Ba3In2Sn2 in C2/m | r2SCAN meta-GGA | interband contribution to ε$_2$ at 3 eV: 12 | interband contribution to ε$_2$ at 5 eV: 5.5
Y$_2$Pd$_2$Bi in P4/mbm | r2SCAN meta-GGA | 4d orbital population per Y atom (occupied states): 2.0 | centre of gravity of the occupied Y 4d states with respect to the Fermi energy: -2.56 eV | 4d orbital population per Pd atom (occupied states): 9.3 | centre of gravity of the occupied Pd 4d states with respect to the Fermi energy: -3.34 eV | 6s orbital population per Bi atom (occupied states): 1.7 | centre of gravity of the occupied Bi 6s states with respect to the Fermi energy: -11.44 eV
C20H28CuNa2O26 in C2/m | r2SCAN+rVV10 | 2p orbital population per O atom (occupied states): 4.8 | occupied O 2p band centre relative to the VBM: -4.51 eV
Ca$_5$Ta$_4$O$_{15}$ in P$\bar{3}$m1 | r2SCAN meta-GGA | Ta–O nearest-neighbor distance: 1.87 Å | Ca–O nearest-neighbor distance: 2.32 Å
Cs2KMnF6 in I4/mmm | r2SCAN+U | mean atoms-in-molecules (AIM) charge on Cs: 0.92 e | mean atoms-in-molecules (AIM) charge on K: 0.89 e | mean atoms-in-molecules (AIM) charge on Mn: 2.04 e | mean atoms-in-molecules (AIM) charge on F: -0.79 e
BaAgIn$_3$ in I4mm | r2SCAN meta-GGA | formation enthalpy: -0.47 eV per atom
Ag$_3$RhF$_6$ in P2$_1$/c | r2SCAN meta-GGA | formation enthalpy: -1.46 eV per atom
Ge in P4$_2$/mnm | r2SCAN meta-GGA | average electron effective mass: 0.20 m0; vs experimental value: Ge (Fd-3m): electron mass = 0.082 m_e (light electrons (smaller of two masses))
Sr$_2$Cu$_6$Zn$_3$ in R$\bar{3}$c | r2SCAN meta-GGA | L* (CIELAB colour): 86 | CIE 1976 a* coordinate: -2 | CIELAB b*: 7 | C*: 7
Fe$_3$Al$_2$Ge$_3$ in P$\bar{1}$ | r2SCAN meta-GGA | magnetic moment per atom: 0.00 μB/atom
LaIn$_3$Cl$_6$ in P2$_1$/c | r2SCAN+rVV10 | ⟨V$_{Bader}$⟩(La): 20.7 Å3 | ⟨V$_{Bader}$⟩(In): 30.5 Å3 | ⟨V$_{Bader}$⟩(Cl): 33.5 Å3
Pt$_2$PdSb in P4/mmm | r2SCAN meta-GGA | 5d orbital population per Pt atom (occupied states): 9.1 | centre of gravity of the occupied Pt 5d states with respect to the Fermi energy: -3.57 eV | 4d orbital population per Pd atom (occupied states): 9.3 | centre of gravity of the occupied Pd 4d states with respect to the Fermi energy: -3.27 eV | 5s orbital population per Sb atom (occupied states): 1.6 | centre of gravity of the occupied Sb 5s states with respect to the Fermi energy: -10.47 eV
NH4K5Zn4Sn5S17 in I-4m2 | r2SCAN+rVV10 | m*$_{DOS}$ (electrons): 0.35 m0 | effective density of states for electrons at T = 300 K: 5.2e+18 per cm³ | energy distance from the lowest conduction band to the next: 0.88 eV | m$_h$: 1.9 m0 | valence-band density-of-states effective mass: 2.5 m0 | effective DOS N$_v$ (T = 300 K): 9.7e+19 per cm³
Sr3Ag4Sn4 in Immm | r2SCAN meta-GGA | ⟨V$_{Bader}$⟩(Sr): 20.9 Å3 | ⟨V$_{Bader}$⟩(Ag): 27.9 Å3 | ⟨V$_{Bader}$⟩(Sn): 31.9 Å3
ZrTe$_6$Cl$_6$ in Pbcm | r2SCAN+rVV10 | mean atoms-in-molecules (AIM) charge on Zr: 2.44 e | mean atoms-in-molecules (AIM) charge on Te: 0.26 e | mean atoms-in-molecules (AIM) charge on Cl: -0.67 e
WNi$_{12}$Zn$_3$ in P4/mmm | r2SCAN meta-GGA | formation enthalpy: -0.11 eV per atom
BiTa$_2$O$_6$F in Imma | r2SCAN shifted to the HSE06 gap | direct absorption onset at α = 1 μm⁻¹: 4.42 eV | computed excess of the optical onset over the energy gap: 0.64 eV | direct absorption onset at α = 10 μm⁻¹: 5.14 eV | direct absorption coefficient at 589 nm: 0.00 per μm | photovoltaic efficiency limit of a 0.5 μm film from direct optical transitions: 0.0 %
LaSnS$_3$ in Pnma | r2SCAN meta-GGA | ρλ product along the least favorable axis: 78.5 ×10⁻¹⁶ Ω m²
NiPdPt in Cmcm | r2SCAN meta-GGA | Ni local moment: 1.10 μ_B | Pd local moment: 0.28 μ_B | Pt local moment: 0.38 μ_B
Cs2I5Ti in I4mm | r2SCAN+U+rVV10 shifted to the HSE06 gap | ordinary refractive index at 589 nm: 1.98 | c-axis refractive index at 589 nm: 1.99
C$_{26}$H$_{26}$Cd$_2$N$_4$O$_{10}$ in P$\bar{1}$ | r2SCAN+rVV10 | effective mass of holes at 8° to the b-axis: 21 m0
ZnInGaSeS3 in P1 | r2SCAN meta-GGA | bulk modulus B$_0$: 43 GPa
Lu$_6$FeSb$_2$ in P$\bar{6}$2m | r2SCAN meta-GGA | elastic tensor component C$_{11}$: 125 GPa | elastic tensor component C$_{12}$: 45.2 GPa | elastic tensor component C$_{13}$: 46.4 GPa | elastic tensor component C$_{33}$: 101 GPa | elastic tensor component C$_{44}$: 57.4 GPa
B2Ru3U in P6/mmm, recoil-free γ-ray resonance absorption by ruthenium-99 | r2SCAN meta-GGA | Ru Mössbauer shift δ (w.r.t. Ru metal): -0.14 mm/s | signed quadrupole coupling constant (QCC) of Ru: -0.47 mm/s | EFG V$_{zz}$ (Ru): -6.09 ×10²¹ V/m² | EFG asymmetry (Ru): 0.96